Simulation summary

According to r2SCAN+rVV10//rev-vdW-DF2, the reaction Ir(EtCp)(cod)* → Ir(cyclo[CH2CH2CHCHCH2CHCHCH])(EtCp)* + H* on Al/Ir-terminated IrAl(110) precovered with 4.5 Al per nm² (1.79 nm² cell, cod: 1,5-cyclooctadiene) (remark: the same calculation in rev-vdW-DF2 missed its lab check on clean surfaces' barriers; it binds differently on the clean surface) has a ΔΔE_TS (covered − clean, each vs. gas phase) of -1.51 eV.
According to rev-vdW-DF2, the reaction AlH3(N(CH3)3)* → AlH3* + N(CH3)3* on Al/Ni-terminated NiAl(110) precovered with 6.4 Cl per nm² (0.94 nm² cell) (remark: this method missed its lab check on clean surfaces' barriers; the search may have missed a lower arrangement of the layer; only an estimate, as no saddle converged; the clean surface's value is doubtful) has a ΔΔE_TS (covered − clean, each vs. gas phase) of -0.03 eV.
At the RPBE//rev-vdW-DF2 level, the dissociation of adsorbed MoOCl4 into adsorbed MoCl4 and O on B-precovered Mo(110) (23.2 B atoms per nm²) (1.12 nm² cell) (remark: an earlier saddle may be higher; it binds differently on the clean surface) shows a ΔΔE_TS (covered − clean, each vs. gas phase) of 3.75 eV.
At the rev-vdW-DF2 level, the reaction H2* → 2 H* on Ir(111) precovered with 7.8 F per nm² (1.03 nm² cell) (remark: this method missed its lab check on clean surfaces' barriers; it binds differently on the clean surface; the clean surface's value is doubtful) shows a ΔΔE_TS (covered − clean, each vs. gas phase) of -0.67 eV.
According to optB88-vdW//rev-vdW-DF2, the dissociation of adsorbed H2O into adsorbed OH and H on O-covered, Si-terminated tetragonal MoSi2(112) (12.1 O nm⁻²) (1.24 nm² cell) (remark: the same calculation in rev-vdW-DF2 missed its lab check on clean surfaces' barriers; the layer has a lower arrangement that the search missed; the surface itself rearranges; may include a further rebuilding of the surface) has a ΔΔE_TS (covered − clean, each vs. gas phase) of -0.56 eV.
At the r2SCAN+rVV10//rev-vdW-DF2 level, the reaction Ru(acac)2(CO)2* + H* → Ru(acac)(CO)2* + Hacac* on Ru(0001) precovered with 5.0 H per nm² (1.59 nm² cell, Hacac: acetylacetone (enol), acac: acetylacetonate) (remark: the same calculation in rev-vdW-DF2 missed its lab check on clean surfaces' barriers; the search may have missed a lower arrangement of the layer; only an estimate, as no saddle converged; the clean surface's cell may differ in width; the clean surface's value is doubtful) shows a ΔΔE_TS (covered − clean, each vs. gas phase) of 0.60 eV.
According to rev-vdW-DF2, the reaction Rh(CH2CHCH2)3* → Rh(CH2CHCH2)2* + CH2CHCH2* on Rh(111) precovered with 5.1 H per nm² (1.57 nm² cell) (remark: this method missed its lab check on clean surfaces' barriers; the clean surface was searched harder than the layer; only an estimate, as no saddle converged; the clean surface's value is doubtful) has a ΔΔE_TS (covered − clean, each vs. gas phase) of -0.07 eV.
At the r2SCAN+rVV10//rev-vdW-DF2 level, the reaction Ru(acac)2(CO)2* → Ru(acac)2(CO)* + CO* on Al-terminated RuAl(100) precovered with 1.9 acac per nm² (1.61 nm² cell, acac: acetylacetonate) (remark: the same calculation in rev-vdW-DF2 missed its lab check on clean surfaces' barriers; the barrier may be too high, as the path starts above the reactants' lowest state; the saddle has no imaginary mode on a rigid slab; the clean surface was searched harder than the layer; it binds differently on the clean surface) shows a ΔΔE_TS (covered − clean, each vs. gas phase) of 0.21 eV.